Computed values

Task: estimate the DFT-r2SCAN result for a Si vacancy with added 2 H near the interface of pseudomorphic Si0.5Ge0.5 on Si(001) (3.4 Å into the Si from interface 1) (remark: one site in one model; shallow levels aren't counted).
Answer: stable charge with the Fermi level at the VBM of Si0.5Ge0.5 0.00 e and stable charge with the Fermi level at the CBM of Si0.5Ge0.5 -1 e